Crystal & Space group & Method & Directionally averaged hole effective mass (harmonic mean) [m₀] \\
\hline
ordered Ge$_{0.25}$Si$_{0.75}$O$_2$ & C2 & RPBE & 2.430 \\